reaction Ir(EtCp)(cod)* → Ir(cyclo[CCH2CH2CHCHCH2CH2CH])(EtCp)* + H* on Ir(111) precovered with 7.4 O per nm², 1.61 nm² cell, cod: 1,5-cyclooctadiene by RPBE//rev-vdW-DF2 (remark: includes a transfer of charge that depends on the cell, and is probably overstated; the reactant is unbound in this method, so this means little) → forward activation barrier from the adsorbed reactant 1.77 eV
the reaction CH3CHCH2* → CH3CCH2* + H* on Al/Rh-terminated RhAl(110) by rev-vdW-DF2 (remark: this method missed its lab check) → forward activation barrier from the adsorbed reactant 0.83 eV, apparent activation energy relative to the gas-phase reactant -0.20 eV
the reaction AlH(hfac)* → AlH* + hfac* on Ru(0001), hfac: hexafluoroacetylacetonate by optB88-vdW//rev-vdW-DF2 (remark: the same calculation in rev-vdW-DF2 missed its lab check) → forward activation barrier from the adsorbed reactant 1.26 eV
reaction Ni(Me-amd)2* → Ni(CH3NC(CH3)NCH2)(Me-amd)* + H* on Ni-terminated δ-Ni2Si(100) (axes b < a < c), Me-amd: N,N'-dimethylacetamidinate by rev-vdW-DF2 (remark: this method missed its lab check) → forward activation barrier from the adsorbed reactant 0.77 eV, apparent activation energy relative to the gas-phase reactant -3.58 eV
reaction Al(CH3CH(CH2)CH3)2(EtCp)* → Al(CH3CH(CH2)CH3)(EtCp)* + CH3CH(CH2)CH3* on Al/Co-terminated CoAl(110) by RPBE//rev-vdW-DF2 (remark: the program warned about an electronic state) → forward activation barrier from the adsorbed reactant 0.26 eV, apparent activation energy relative to the gas-phase reactant -0.06 eV
CH2CC* dissociation to CHCC* + H* at the (111) surface of molybdenum by RPBE//rev-vdW-DF2 → forward activation barrier from the adsorbed reactant 0.79 eV
the reaction Al(C2H5)Br* → Al(C2H5)* + Br* on Al-terminated Al3Ti(110) by RPBE//rev-vdW-DF2 → forward activation barrier from the adsorbed reactant 0.11 eV
the reaction Al(CH3CH(CH2)CH3)2(N(CH3)2)* → Al(CH3CH(CH2)CH3)2* + N(CH3)2* on Al/Sc-terminated Al3Sc(111) by r2SCAN+rVV10//rev-vdW-DF2 (remark: the same calculation in rev-vdW-DF2 missed its lab check) → forward activation barrier from the adsorbed reactant 0.62 eV, apparent activation energy relative to the gas-phase reactant -1.44 eV
surface step SiIOC(CH3)(CHC(CH3)(O))* → SiOC(CH3)(CHC(CH3)(O))* + I* on the Ni/Si-terminated NiSi(111) surface by RPBE//rev-vdW-DF2 → forward activation barrier from the adsorbed reactant 0.51 eV
elementary step CCHC(CHC)CHC* + * → CCHCCHC* + CHC* on Ni(111) by optB88-vdW//rev-vdW-DF2 (remark: the same calculation in rev-vdW-DF2 missed its lab check) → forward activation barrier from the adsorbed reactant 1.31 eV
decomposition of SiH2* into SiH* and H* over Si/Ti-terminated TiSi2(131) in the C54 phase (lattice constants ordered a < b < c) by RPBE//rev-vdW-DF2 → forward activation barrier from the adsorbed reactant 0.32 eV
dissociation step *CCHCHCCHC → *CCHCHC + *CHC on N/Rh(111) with 4.0 N atoms per nm² already on the surface, surface cell area 1.01 nm² by r2SCAN+rVV10//rev-vdW-DF2 (remark: the same calculation in rev-vdW-DF2 missed its lab check on clean surfaces' barriers; the layer rearranges into a higher form than its reference, and a lower one may exist; the slab's lower magnetic state isn't used) → forward activation barrier from the adsorbed reactant 1.72 eV
HCN_ads → CN_ads + H_ads on aluminum-terminated theta-phase CuAl2(001) by optB88-vdW//rev-vdW-DF2 (remark: the same calculation in rev-vdW-DF2 missed its lab check; the surface itself rearranges) → forward activation barrier from the adsorbed reactant 1.03 eV, apparent activation energy relative to the gas-phase reactant -0.82 eV
dissociation of adsorbed SiF2I2 into adsorbed SiFI2 and an adsorbed F atom on Si-terminated PtSi(011) (axes b < a < c) by optB88-vdW//rev-vdW-DF2 (remark: the same calculation in rev-vdW-DF2 missed its lab check; a lower path, on which other bonds change too, may exist; further bonds break past the saddle) → forward activation barrier from the adsorbed reactant 0.68 eV, apparent activation energy relative to the gas-phase reactant 0.07 eV
H atom transfer from adsorbed AlH(CH3) to the Al-terminated Al3Ta(110) surface, leaving Al(CH3)* by rev-vdW-DF2 (remark: this method missed its lab check; the top lies below the separated reactants or products) → forward activation barrier from the adsorbed reactant 0.42 eV
*Mo(NH)Cl4 → *MoCl4 + *NH on β-Mo2N(001) (Mo/N-terminated) by optB88-vdW//rev-vdW-DF2 (remark: the same calculation in rev-vdW-DF2 missed its lab check) → forward activation barrier from the adsorbed reactant 1.08 eV
SiI3N(CH3)2* → SiI2N(CH3)2* + I* on the Si-terminated (10-11) surface of hexagonal MoSi2 by RPBE//rev-vdW-DF2 (remark: the surface itself rearranges; the reactant is unbound in this method, so this means little) → forward activation barrier from the adsorbed reactant 0.54 eV
reaction SiF2CH3(a) → SiFCH3(a) + F(a) on RhSi(011) in the MnP structure with Si termination (axes b < a < c) by optB88-vdW//rev-vdW-DF2 (remark: the same calculation in rev-vdW-DF2 missed its lab check; the saddle has no imaginary mode on a rigid slab) → forward activation barrier from the adsorbed reactant 0.03 eV
reaction Co(Me-amd)* → Co(CH3NC(CH3)NCH2)* + H* on Co/Si-terminated CoSi2(110), Me-amd: N,N'-dimethylacetamidinate by r2SCAN+rVV10//rev-vdW-DF2 (remark: the same calculation in rev-vdW-DF2 missed its lab check) → forward activation barrier from the adsorbed reactant 0.77 eV
CH3C(CH)NCHCHNC(CH3)CH3* dissociation to CH3C(CH)NCHCHNC(CH2)CH3* + H* on the NiAl(110) surface exposing both Al and Ni by r2SCAN+rVV10//rev-vdW-DF2 (remark: the same calculation in rev-vdW-DF2 missed its lab check) → forward activation barrier from the adsorbed reactant 0.85 eV
Cl elimination from cyclo[C(CH2CH3)(SiCl)CHCHCHCH]* to give cyclo[C(CH2CH3)(Si)CHCHCHCH]* + Cl* on the Si-terminated (011) face of IrSi (b < a < c) by r2SCAN+rVV10//rev-vdW-DF2 (remark: the same calculation in rev-vdW-DF2 missed its lab check; the saddle has no imaginary mode on a rigid slab) → forward activation barrier from the adsorbed reactant 0.34 eV
H atom transfer from adsorbed CH4 to the Si-terminated Mo5Si3(110) surface, leaving CH3* by RPBE//rev-vdW-DF2 → forward activation barrier from the adsorbed reactant 1.44 eV, apparent activation energy relative to the gas-phase reactant 1.50 eV
the reaction CH3NH* → CH3N* + H* on Hf/N-terminated HfN(100) by RPBE//rev-vdW-DF2 (remark: the program warned about an electronic state) → forward activation barrier from the adsorbed reactant 1.40 eV
reaction Ru(CO)4* → Ru(CO)3* + CO* on Al-terminated RuAl(100) precovered with 3.7 C2H5 per nm², surface cell area 1.07 nm² by rev-vdW-DF2 (remark: this method missed its lab check on clean surfaces' barriers; it may split as it lands; the layer rearranges into a higher form than its reference, and a lower one may exist) → forward activation barrier from the adsorbed reactant 0.08 eV
reaction TiCp(NH)Cl2* → TiCpNCl2* + H* on N/Ti-terminated TiN(100) by rev-vdW-DF2 (remark: this method missed its lab check) → forward activation barrier from the adsorbed reactant 1.06 eV
reaction Ti(CH3CH(CH2)CH3)F3* → Ti(CH3C(CH2)CH3)F3* + H* on Al-terminated γ-TiAl(110) by r2SCAN+rVV10//rev-vdW-DF2 (remark: the same calculation in rev-vdW-DF2 missed its lab check; the barrier may be too low, as DFT didn't follow the whole path; the slab's lower magnetic state isn't used) → forward activation barrier from the adsorbed reactant 0.55 eV
CCCC* → 2 C2* on Si-terminated TaSi2(10-12) by optB88-vdW//rev-vdW-DF2 (remark: the same calculation in rev-vdW-DF2 missed its lab check) → forward activation barrier from the adsorbed reactant 1.39 eV